{"compound": "InGaS2", "space_group": "P21/m", "system": "+2.4% biaxial strain in the (010) plane", "method": "PBEsol", "frequency of the lowest Γ-point optical mode (negative values denote imaginary frequencies) [cm⁻¹]": 36.32}
{"compound": "BiSc₂S₄", "space_group": "C2/m", "method": "r2SCAN+SOC", "E_form [eV per atom]": -1.58}
{"compound": "B₃N₂As", "space_group": "I4̄m2", "system": "-2.4% [001] uniaxial strain", "method": "GFN1-xTB (tight binding)", "average volume per atom [Å³ per atom]": 8.1}
{"compound": "Sc6ZnGeN8", "space_group": "P-42m", "method": "PBEsol+U", "calculated band gap [eV]": 1.81}
{"compound": "Zn₂Ba₂AsSbF₂", "space_group": "P4mm", "method": "PBEsol", "elastic stiffness c44 [GPa]": 22.97, "polycrystalline Poisson's ratio ν (Hill average)": 0.300, "speed of sound (longitudinal, polycrystalline) [km/s]": 3.691, "polycrystalline shear wave velocity [km/s]": 1.972, "θD from elastic constants [K]": 234.1}
{"compound": "BaBiAsO6", "space_group": "P312", "method": "r2SCAN+D3(BJ)", "E_form [eV per atom]": -1.72}
{"compound": "TiSnS3Te", "space_group": "P3m1", "method": "SCAN+rVV10", "E_form [eV per atom]": -0.81}
{"compound": "Zr₂NbC", "space_group": "Cmcm", "method": "HSE12s", "calculated band gap [eV]": 0.00}
{"compound": "ordered Ta₀.₇₅Nb₀.₂₅CoGe", "space_group": "P4̄3m", "system": "+1% strain along [110], no Poisson relaxation", "method": "HSE06", "calculated band gap [eV]": 1.71}
{"compound": "TlPt₃", "space_group": "Pm3̄m", "method": "optPBE-vdW", "polycrystalline shear wave velocity [km/s]": 1.534, "θD from elastic constants [K]": 198.7}
{"compound": "ordered In₀.₅Ga₀.₅P₀.₅Sb₀.₅", "space_group": "R3m", "method": "HSE06", "average volume per atom [Å³ per atom]": 27.3}
{"compound": "TaNbAsP", "space_group": "Pc", "method": "OFR2", "average volume per atom [Å³ per atom]": 16.5}
{"compound": "PbFe₃Sb₂", "space_group": "P6̄m2", "method": "HSE06", "magnetic moment per atom [μB per atom]": 1.61}
{"compound": "Mo₃TaW₂", "space_group": "P4mm", "method": "HSE06", "frequency of the lowest Γ-point optical mode (negative values denote imaginary frequencies) [cm⁻¹]": 91.31}
{"compound": "PtAu", "space_group": "Pmmn", "method": "r2SCAN", "remark": "doubtful: two programs disagree under PBEsol", "lattice parameter c [Å]": 5.872}
{"compound": "Ga₄NAs₃", "space_group": "Pmm2", "method": "PBEsol", "DOS within ~0.2 eV of EF [states/eV per atom]": 0.038}
{"compound": "Mg3CaO4", "space_group": "Pmmm", "method": "r2SCAN", "E_form [eV per atom]": -2.98}
{"compound": "AgAu₂Mo", "space_group": "P4/mmm", "method": "PBEsol", "θD from elastic constants [K]": 244.6}
{"compound": "C40 TiSi₂", "space_group": "P6₂22", "method": "LDA", "DOS within ~0.2 eV of EF [states/eV per atom]": 0.415}
{"compound": "AuTa", "space_group": "Cmme", "method": "PBEsol", "E_form [eV per atom]": -0.12}
{"compound": "SnGeSi", "space_group": "P-3m1", "system": "+5.4% shear strain between [11-20] and [1-100]", "method": "r2SCAN", "remark": "without LO-TO splitting", "highest phonon wavenumber at q = 0 (without LO–TO splitting) [cm⁻¹]": 429}
{"compound": "Bi₂EuLi₃S₆", "space_group": "C2/m", "method": "BEEF-vdW", "DOS within ~0.4 eV of EF [states/eV per atom]": 0.768, "spin polarisation of the electronic states near the Fermi level [%]": 73.39, "max. atomic spin moment ms [μ_B]": 6.316}
{"compound": "ordered SbSi₀.₇₅Ge₀.₂₅S", "space_group": "I4̄2m", "method": "LDA", "remark": "doubtful: it includes the strain energy of another functional's geometry", "E_form [eV per atom]": 0.09}
{"compound": "Cd4ZnSe2Te3", "space_group": "R3m", "method": "Stillinger-Weber (force field)", "polycrystalline shear modulus in the Voigt-Reuss-Hill approximation [GPa]": 24.20, "Young's modulus (Voigt–Reuss–Hill average) [GPa]": 62.40, "elastic stiffness c11 [GPa]": 83.08, "elastic stiffness c12 [GPa]": 33.04, "elastic stiffness c13 [GPa]": 30.75, "elastic stiffness c33 [GPa]": 88.62}